Formula & Symmetry & System & Functional & Result & experiment \\
\hline
cubic Hf3As4 & #220 & - & DFT (r2SCAN) & density ρ 10.40 g/cm3; average distance from each atom to its closest neighbor 2.751 Å; lattice parameter a 8.109 Å; Hf-site bond length averaged over the 8 nearest neighbours 2.808 Å & - \\
orthorhombic Ga2Al2InCuO8 & #44 & - & DFT (r2SCAN) & density ρ 5.726 g/cm3; average distance from each atom to its closest neighbor 1.940 Å; lattice parameter a 5.798 Å; b-axis length 6.008 Å; lattice parameter c 8.321 Å; average distance d_avg from Al to the 6 nearest atoms 1.923 Å & - \\
KRbNaInF6 & F-43m & - & hybrid DFT (HSE06) & density ρ 3.810 g/cm3; average distance from each atom to its closest neighbor 2.293 Å; lattice parameter a 8.689 Å; average distance d_avg from Rb to the 12 nearest atoms 3.074 Å; average distance d_avg from K to the 12 nearest atoms 3.074 Å & - \\
tetragonal Al4FeNi3 & #123 & - & DFT (PBEsol) & density ρ 6.057 g/cm3; average distance from each atom to its closest neighbor 2.464 Å; lattice parameter a 2.854 Å; lattice parameter c 11.44 Å; Ni-site bond length averaged over the 14 nearest neighbours 2.644 Å & - \\
monoclinic ordered SnS0.5Se1.5 & #12 & - & rVV10 & density ρ 5.335 g/cm3; average distance from each atom to its closest neighbor 2.719 Å; lattice parameter a 13.75 Å; b-axis length 3.887 Å; lattice parameter c 13.44 Å; ∠(a, c) of the conventional cell 118.7 degrees & - \\
rhombohedral Zn4Hg2MgO7 & #160 & - & DFT (r2SCAN) & density ρ 7.211 g/cm3; average distance from each atom to its closest neighbor 1.987 Å; lattice parameter a 3.280 Å; lattice parameter c 59.26 Å; Hg-site bond length averaged over the 4 nearest neighbours 2.242 Å & - \\
monoclinic WNbS4 & #10 & - & r2SCAN+D3(BJ) & density ρ 6.072 g/cm3; average distance from each atom to its closest neighbor 2.430 Å; average distance d_avg from Nb to the 6 nearest atoms 2.462 Å; average distance d_avg from W to the 6 nearest atoms 2.423 Å & - \\
tetragonal NaClF & #139 & - & hybrid DFT (HSE06) & density ρ 2.410 g/cm3; average distance from each atom to its closest neighbor 2.191 Å; lattice parameter a 3.369 Å; Na-site bond length averaged over the 5 nearest neighbours 2.365 Å & - \\
L12 Pt3Cr & #221 & +0.75% biaxial strain in the (001) plane & DFT (r2SCAN) & density ρ 17.77 g/cm3; average distance from each atom to its closest neighbor 2.754 Å; shortest Cr–neighbor distance in the first coordination shell 2.754 Å; maximum distance from Cr to its first-shell neighbors 2.776 Å; lattice strain Δd/d0 of the (001) planes -0.846 % & - \\
orthorhombic Pb3SnSe2Te2 & #42 & - & DFT (r2SCAN) & density ρ 7.366 g/cm3; average distance from each atom to its closest neighbor 3.007 Å; lattice parameter a 8.943 Å; b-axis length 12.65 Å; lattice parameter c 9.196 Å; average distance d_avg from Pb to the 6 nearest atoms 3.202 Å & - \\
trigonal In5AlP4Bi2 & #156 & - & DFT (r2SCAN) & density ρ 5.533 g/cm3; average distance from each atom to its closest neighbor 2.591 Å; lattice parameter a 4.298 Å; lattice parameter c 21.44 Å; Bi-site bond length averaged over the 4 nearest neighbours 2.826 Å & - \\
HfZrCN & Pmn21 & - & DFT (r2SCAN) & density ρ 9.525 g/cm3; average distance from each atom to its closest neighbor 2.333 Å; lattice parameter a 3.249 Å; b-axis length 5.634 Å; lattice parameter c 5.632 Å; Zr-site bond length averaged over the 6 nearest neighbours 2.351 Å & - \\
monoclinic ZnCaSrS3 & #15 & - & DFT (PBEsol) & density ρ 3.694 g/cm3; average distance from each atom to its closest neighbor 2.611 Å; lattice parameter a 6.920 Å; b-axis length 11.68 Å; lattice parameter c 6.900 Å; ∠(a, c) of the conventional cell 111.1 degrees & - \\
monoclinic Al2Au2SeS3 & #6 & - & HSE06+D3 & density ρ 5.486 g/cm3; average distance from each atom to its closest neighbor 2.305 Å; lattice parameter a 4.796 Å; b-axis length 6.067 Å; lattice parameter c 6.484 Å; ∠(a, c) of the conventional cell 91.56 degrees & - \\
orthorhombic PbW5 & #65 & - & DFT (PBEsol) & density ρ 18.70 g/cm3; average distance from each atom to its closest neighbor 2.722 Å; lattice parameter a 4.502 Å; b-axis length 13.69 Å; lattice parameter c 3.247 Å; mean distance between the W site and its first-shell neighbors 2.892 Å & - \\
monoclinic Pb5SrTe6 & #12 & - & hybrid DFT (HSE06) & density ρ 7.428 g/cm3; average distance from each atom to its closest neighbor 3.254 Å; lattice parameter a 8.029 Å; b-axis length 13.90 Å; lattice parameter c 8.026 Å; ∠(a, c) of the conventional cell 109.5 degrees & - \\
stannite-type CdCu2SiTe4 & - & - & DFT (r2SCAN) & density ρ 5.768 g/cm3; average distance from each atom to its closest neighbor 2.595 Å; lattice parameter a 6.147 Å; lattice parameter c 11.86 Å; Cd-site bond length averaged over the 4 nearest neighbours 2.841 Å & density 5.8811 g/cm³ (tetragonal, calculated from X-ray cell), a = 6.11, c = 11.811 Å (stannite, 300 K) \\
Cs4RbCuO2S & P4/mmm & - & DFT (r2SCAN) & density ρ 3.998 g/cm3; average distance from each atom to its closest neighbor 2.627 Å; lattice parameter a 5.849 Å; lattice parameter c 9.041 Å; S-site bond length averaged over the 12 nearest neighbours 3.861 Å & - \\
cubic SnAuCd & #216 & - & DFT (r2SCAN) & density ρ 10.11 g/cm3; average distance from each atom to its closest neighbor 2.837 Å; lattice parameter a 6.552 Å; Cd-site bond length averaged over the 4 nearest neighbours 2.837 Å & - \\
monoclinic V2Se5 & #15 & - & DFT (PBEsol) & density ρ 5.812 g/cm3; average distance from each atom to its closest neighbor 2.395 Å; lattice parameter a 15.55 Å; b-axis length 6.077 Å; lattice parameter c 6.201 Å; ∠(a, c) of the conventional cell 104.3 degrees & - \\
cubic InZnLaSc & #216 & - & DFT (r2SCAN) & density ρ 6.050 g/cm3; average distance from each atom to its closest neighbor 3.190 Å; lattice parameter a 7.366 Å; Sc-site bond length averaged over the 8 nearest neighbours 3.190 Å & - \\
Ca2Rh3Pt2B4 & Fmmm & - & DFT (r2SCAN) & density ρ 8.868 g/cm3; average distance from each atom to its closest neighbor 2.298 Å; lattice parameter a 5.535 Å; b-axis length 9.971 Å; lattice parameter c 11.16 Å; Pt-site bond length averaged over the 4 nearest neighbours 2.154 Å & - \\
TiW2C2 & Immm & - & DFT (r2SCAN) & density ρ 12.44 g/cm3; average distance from each atom to its closest neighbor 2.108 Å; lattice parameter a 3.016 Å; b-axis length 4.284 Å; lattice parameter c 9.080 Å; W-site bond length averaged over the 4 nearest neighbours 2.124 Å & - \\
Nb3Au & Cmmm & - & DFT (r2SCAN) & density ρ 11.15 g/cm3; average distance from each atom to its closest neighbor 2.797 Å; lattice parameter a 3.462 Å; b-axis length 4.394 Å; lattice parameter c 9.315 Å; Au-site bond length averaged over the 14 nearest neighbours 3.030 Å & - \\